DFT results

formula	symmetry	functional	remark	formation energy [eV/atom]
ordered Zr0.5Ti0.5Cl4	P2	PBE+D2	doubtful: it includes the strain energy of another functional's geometry	-1.77
ZrHf3Y4O14	R-3m	PW91	doubtful: it includes the strain energy of another functional's geometry	-3.64